La2TiIr4Si3 (P-4m2) was studied in r²SCAN, where its calculated energy band gap equals 0.0 eV.
monoclinic K4Tl3Br8 (#12) was studied in HSE06, where its calculated energy band gap equals 0.0 eV.